Simulation summary

Crystal; System; Method; Remark; Doping-induced change in the vacuum level difference (positive polar surface minus negative polar surface) [eV]
free-standing HfO2 slab (parent phase: polar orthorhombic Pca21, orientation: (111), cation layers: 6); polar axis c, 1×2 cell, with 2 × (OH⁻ added on the positive face and H⁺ added on the negative face), doped with 1 Si for Hf per 90 Å² cell, dopants in the outermost cation layer at the polarization's negative face; r²SCAN+rVV10; "not checked against measurements; sensitive to the arrangement of H"; -0.30